First-principles data

With RPBE on r²SCAN geometries, we obtain for the recoil ejection of Br from the surface of a-HfO2 with OH at 6.7 per nm², then bromine-substituted (Br for OH, 0.8 per nm²) (outward normal impulse on an outermost bromine atom bound to 1 surface hafnium atom, 1.19 nm² simulation cell at 0 K) (remark: not checked against measurements; a learned potential made the glass) a frozen-atom removal energy (to take neutral Br far away with every atom frozen) of 4.76 eV.